{"compound": "hexagonal InGaSe₃ (indium gallium selenide)", "space_group": "No. 194", "method": "PBE", "shear modulus (VRH average) [GPa]": 16.09, "Young's modulus (Voigt–Reuss–Hill average) [GPa]": 43.87, "c11 [GPa]": 73.97, "c12 [GPa]": 59.22, "c13 [GPa]": 29.86, "c33 [GPa]": 96.80}
{"compound": "tetragonal ZrVIrSi₂ (zirconium vanadium iridium silicide)", "space_group": "No. 119", "method": "SevenNet-0 (machine-learned potential)", "shear modulus (VRH average) [GPa]": 29.12, "Young's modulus (Voigt–Reuss–Hill average) [GPa]": 82.80, "c11 [GPa]": 193.9, "c12 [GPa]": 177.9, "c13 [GPa]": 151.3, "c33 [GPa]": 240.9}
{"compound": "orthorhombic ZrTi₃Si₄ (zirconium titanium silicide)", "space_group": "No. 47", "method": "SevenNet-l3i5 (machine-learned potential)", "shear modulus (VRH average) [GPa]": 17.36, "Young's modulus (Voigt–Reuss–Hill average) [GPa]": 49.68}
{"compound": "La2Ru3Pt3B4", "space_group": "P6/mmm", "method": "PET-OMat-S (machine-learned potential)", "shear modulus (VRH average) [GPa]": 82.11, "Young's modulus (Voigt–Reuss–Hill average) [GPa]": 216.4, "c11 [GPa]": 306.9, "c12 [GPa]": 136.5, "c13 [GPa]": 153.1, "c33 [GPa]": 285.2}
{"compound": "InGa2SbAs2", "space_group": "P3m1", "method": "PET-OMAD-S (machine-learned potential)", "shear modulus (VRH average) [GPa]": 28.14, "Young's modulus (Voigt–Reuss–Hill average) [GPa]": 71.93, "c11 [GPa]": 96.22, "c12 [GPa]": 34.43, "c13 [GPa]": 29.46, "c33 [GPa]": 106.9}
{"compound": "tetragonal La₂RuAlO₆ (lanthanum ruthenium aluminum oxide)", "space_group": "No. 123", "method": "MACE-MPA-0 (machine-learned potential)", "shear modulus (VRH average) [GPa]": 69.51, "Young's modulus (Voigt–Reuss–Hill average) [GPa]": 186.6, "c11 [GPa]": 284.0, "c12 [GPa]": 168.0, "c13 [GPa]": 138.1, "c33 [GPa]": 314.9}
{"compound": "2H-SiC", "space_group": "P63mc", "method": "SevenNet-l3i5 (machine-learned potential)", "shear modulus (VRH average) [GPa]": 122.8, "Young's modulus (Voigt–Reuss–Hill average) [GPa]": 309.7, "c11 [GPa]": 392.5, "c12 [GPa]": 152.7, "c13 [GPa]": 98.49, "c33 [GPa]": 459.6, "experiment": "SiC (4H, P63mc): Young's modulus = 480 GPa (single crystal, 298 K, p-type layer, doubly-clamped beams, resonant beam frequency); SiC (phase not stated): shear modulus = 192 GPa"}
{"compound": "BaCd2P2", "space_group": "P-3m1", "system": "on the lattice of BaCd2As2", "method": "CHGNet 0.3.0 (machine-learned potential)", "shear modulus (VRH average) [GPa]": 6.45, "Young's modulus (Voigt–Reuss–Hill average) [GPa]": 18.03, "c11 [GPa]": 37.41, "c12 [GPa]": 24.46, "c13 [GPa]": 25.35, "c33 [GPa]": 38.03}